Computed values

W3 cluster on freestanding monolayer MoS$_2$ with one in 16 top S atoms missing (unreacted with the surface) was studied in GGA-PBEsol (remark: the same calculation in r2SCAN+rVV10 missed its lab check; rests on an intact structure that is metastable against reacting with the surface; the flat form isn't level), where its energy of the heaped or upright form less the flat-lying form equals 0.77 eV.
a cluster of 3 Ni atoms on TiN(111) where the next N layer is replaced in full by O (unreacted with the surface) was studied in r²SCAN+rVV10 (remark: this method missed its lab check; an idealized termination), where its energy of the heaped or upright form less the flat-lying form equals 0.73 eV.
Within rev-vdW-DF2, the α-Al$_2$O$_3$(0001)-supported Ag_6 cluster (bare support) (unreacted with the surface) (remark: the same calculation in r2SCAN+rVV10 missed its lab check; the flat form isn't level) is found to have an energy of the heaped or upright form less the flat-lying form of 0.45 eV.